compound & space group & case & method & result \\
\hline
Rh2InGa & P4/mmm & (102) surface & r²SCAN & surface energy γ 1.32 J/m² \\
Cu7MgP8N16 & I-4 & no spin & B3LYP & formation energy from the elements -0.13 eV/atom \\